Computed values

When Cd₂Mg₃Se₆Zn in P1 (Cm atomic arrangement with 50% mixed pairs) is calculated with SevenNet-0+D3(BJ) (machine-learned potential), the total energy with respect to the Cm configuration with 40% unlike-atom pairs is -3.013 meV per atom.